| compound | system | functional | remark | min E<sub>seg</sub> vs. substitutional solute in bulk Mo (E<sub>seg</sub> < 0: segregation favored) [eV] |
|---|---|---|---|---|
| Pd at the symmetric Σ7 [-111] tilt grain boundary on the (321) plane in bcc Mo | solute coverage of one atom per 0.93 nm² | RPBE | the same calculation in r2SCAN missed its lab check | -0.99 |